ωB97M-V//ωB97X-D3(BJ) gives the gas-phase dissociative electron attachment e⁻ + CrO2Et2 → CrO2Et⁻ (rearranged) + C2H5 (remark: not checked against measurements; unsure, as CCSD(T) disagrees; the double hybrid and the other functionals disagree) a 0 K thermochemical threshold energy of -0.74 eV.
rev-vdW-DF2 gives an individual Al adatom on a bare (-111)-oriented monoclinic ZrO2 substrate (remark: the same calculation in r2SCAN+rVV10 missed its lab check on metal adatoms) an energy change on adsorbing an isolated atom on the surface (negative if bound) of -2.328 eV.
HSE06 on r2SCAN geometries predicts that an In atom (bonded to 5 O; to 6 O without the defect; 3.95 Å from the defect) at interstitial H (charge +1; as a hydroxyl; nearest metals Ga at 2.4 Å, In at 2.6 Å, In at 2.8 Å, In at 2.9 Å and Zn at 3.2 Å) in amorphous In-Ga-Zn oxide (In:Ga:Zn = 10:1:1) (remark: such values missed their lab check, which had only other elements; a learned potential made the glass; includes a lasting rearrangement of the glass) has a QCC C_Q for In-115 of 164 MHz.
hybrid DFT (HSE06) gives F on O's site next to a vacancy of Mg in MgO in Fm-3m (charge +2, spin 3/2, about C2v symmetry, nucleus: F with 5 Mg at 2.09 to 2.18 Å, part of the defect, 3.05 Å from the atom with the most spin) (remark: HSE06, which gave the structure, may spread the hole too far; in a test radical the isotropic part was over 25% off the all-electron value) an isotropic ¹⁹F hyperfine coupling constant of -5.07 MHz and an anisotropic hf coupling A_aniso of ¹⁹F (A∥ = A_iso + 2A_aniso) of -1.30 MHz.